Calculated properties

Crystal & Symmetry & Method & Result \\
\hline
anti-Ruddlesden–Popper Ca4As2O & I4/mmm & B3LYP & computed smallest direct gap 2.712 eV \\
SnLa$_{2}$SrO$_{6}$ & R3 & HSE06 & volume 16 Å³ per atom \\